Calculated properties

## Au₂Y₃Zn [P4/mmm]
PBEsol results
density of states within about 0.2 eV of the Fermi level: 0.697 states/eV per atom
shear modulus (Hill average): 35.93 GPa
Young's modulus (Hill average): 94.37 GPa
elastic constant C11: 122.5 GPa
elastic constant C12: 66.97 GPa
elastic constant C13: 64.07 GPa